Compound  System  Theory  Remark  Result
hexagonal HfB2(0001) on trigonal SrMg2Bi2(0001)  -  r2SCAN+rVV10 with HSE06 band edges  this method failed a lab check: a barrier's change between two metals on one substrate  n-SBH -0.21 eV
Mg3La contact on GaN(000-1)  -  r2SCAN with HSE06 band edges  this method failed its lab check  n-SBH -0.63 eV; p-SBH 3.78 eV
InAs1−xPx (x = 0.1875)/InxAl1−xAs (x = 0.75) (substrate: GaSb(001))  -  HSE06 + SOC  -  ΔEc (In0.75Al0.25As relative to InAs0.8125P0.1875) 0.224 eV; ΔEv (InAs0.8125P0.1875 relative to In0.75Al0.25As) 0.013 eV; calculated band gap Eg of InAs0.8125P0.1875 0.393 eV; calculated band gap Eg of In0.75Al0.25As 0.631 eV
film of tetragonal PdHg(110) on tetragonal AlGaAs2(100) [zincblende (110)]  -  r2SCAN+rVV10  -  shortest distance across the interface 2.44 angstrom; interfacial dipole energy -0.23 eV
film of rock-salt MgO(100) on bcc Ta(100)  -  r2SCAN+rVV10  this method missed its lab check  out-of-plane high-frequency dielectric constant of the film 3.02
tetragonal CuInSe2(110) deposited on cubic GaAs(110)  -  r2SCAN+rVV10 with HSE06 band edges  this method missed its lab check  ΔEc (CuInSe2 relative to GaAs) -0.84 eV
film of cubic CdS(110) on perovskite YCrO3(100)  -  r2SCAN+rVV10  -  work of separation W_sep 0.68 J m-2; shortest distance across the interface 2.18 angstrom; interfacial dipole energy 0.46 eV
crystalline Ru3Mo gate electrode on HfO2  -  r2SCAN meta-GGA  a learned potential made the glass  vacuum work function of the separated metal slab 4.727 eV; unrelaxed W_sep 1.994 J m-2
ErSi contact on AlGaSb2(001)  -  r2SCAN meta-GGA  -  interfacial energy per unit area (γ_int) 0.30 J m-2
film of cubic ScAuSn(110) on tetragonal Ga2AsP(100) [zincblende (110)]  -  r2SCAN+rVV10  -  work of separation W_sep 1.49 J m-2; shortest distance across the interface 2.51 angstrom; interfacial dipole energy -0.29 eV
oxygen at an interfacial interstitial position in the Y3Si5(0001)/Si(111) contact  1.3×10¹⁴ per cm²  HSE06 hybrid DFT  another sort of site lies lower; an idealized interface; the same calculation in r2SCAN failed its lab check  Schottky barrier height for electrons 0.32 eV; p-type Schottky barrier height 0.83 eV
P3121 BaZnO2(10-10) on Pnma Ca3SiO(110)  -  r2SCAN+rVV10 with HSE06 band edges  -  ΔEv (BaZnO2 relative to Ca3SiO) -3.67 eV; ΔEc (BaZnO2 relative to Ca3SiO) -0.24 eV
film of hcp Lu(10-10) on orthorhombic GeS(100)  -  r2SCAN+rVV10  -  shortest distance across the interface 2.49 angstrom; interfacial dipole energy -0.72 eV
tetragonal ZnSiAs2(101) deposited on tetragonal ZnGeAs2(101), coincidence cell 2  -  r2SCAN+rVV10  not checked against measurements  ΔEv (ZnSiAs2 relative to ZnGeAs2) -0.23 eV; ΔEc (ZnSiAs2 relative to ZnGeAs2) 0.50 eV
Fm-3m NdSe(100) on P-3m1 CaCd2P2(10-11)  -  r2SCAN+rVV10  -  shortest distance across the interface 2.81 angstrom; interfacial dipole energy -0.21 eV
ZrH on AlGaN2(10-10)  -  r2SCAN with HSE06 band edges  this method failed its lab check  n-SBH 1.43 eV; p-SBH 2.75 eV
film of cubic HfO2(111) on orthorhombic LaOS(110)  -  r2SCAN+rVV10  -  work of separation W_sep 0.80 J m-2; shortest distance across the interface 2.47 angstrom; interfacial dipole energy 1.16 eV
H_i at the NiSi(001)/Si(001) interface  1.12×10¹⁴ per cm²  r2SCAN meta-GGA  an idealized interface; this method failed its lab check  Schottky barrier height for electrons 0.66 eV; p-type Schottky barrier height 0.12 eV
PdZn on β-Ga2O3(-201)  -  r2SCAN meta-GGA  -  interfacial energy per unit area (γ_int) 1.46 J m-2
amorphous SiO2/largely crystalline HfO2 with an oxide layer whose cations are 50% Ce and 50% Po  -  r2SCAN meta-GGA  a learned potential made the glass  added stack thickness Δt 3.074 angstrom; energy per cation with respect to the bulk crystalline oxide 0.263 eV
film of cubic NiAl(110) on enargite Cu3AsS4(010)  -  r2SCAN+rVV10  this method failed a lab check: work of separation  work of separation W_sep 1.78 J m-2
interface between Rh(001) and rock salt-structured NaCl(110)  -  r2SCAN+rVV10  -  interfacial distance 2.43 angstrom
interface between Os(0001) and wurtzite-structured AlN(10−10)  -  r2SCAN+rVV10  this method failed its lab check  work of separation W_sep 2.83 J m-2; effective work of adhesion min(W_sep, 2γ_metal) 2.83 J m-2; equilibrium contact angle 103 °
interface between Ru(0001) and B-type pentoxide-structured Nb2O5(110)  -  r2SCAN+rVV10  this method failed a lab check: a work of adhesion's change between two substrates  work of separation W_sep 1.50 J m-2; effective work of adhesion min(W_sep, 2γ_metal) 1.50 J m-2; equilibrium contact angle 122 °